Computed values

Within DFT (r2SCAN), monocalcium aluminate (CaAl2O4) (P21/c, No. 14) is found to have a constant-volume specific heat capacity at 298 K of 0.757 J/(g K).
Within DFT (r2SCAN), Ca2PbSi3O9 (P-1, No. 2) is found to have a constant-volume specific heat capacity at 298 K of 0.499 J/(g K).